When ordered Na0.5Li0.5ScTe2 (space group No. 82) is calculated with r2SCAN+D3(BJ), the volume is 35.5 Å³/atom. When Pt2ZnSi2 (space group No. 12) is calculated with LDA, the density of states within about 0.2 eV of the Fermi level is 0.284 states/eV per atom. When TlCsO2 (space group No. 160) is calculated with r2SCAN+rVV10 (remark: doubtful: it includes the strain energy of another functional's geometry), the formation energy is -1.14 eV/atom. We ran GGA-PBEsol on TiSi4C5 (space group I-4) (+3.6% biaxial strain in the (001) plane) (remark: without LO-TO splitting) and found that its highest zone-center phonon is 772 cm-1.